Simulation summary

Q: What does r2SCAN meta-GGA give for Al-site Si at the [001] symmetric tilt Σ5 (210) boundary in the L1₂ intermetallic Al3Sc (solute on the most highly compressed Al site, 1.12 nm² of boundary per solute atom) (remark: not checked against measurements)?
A: The impurity segregation energy with respect to a substitutional lattice site in bulk Al3Sc (negative if bound) is 0.01 eV.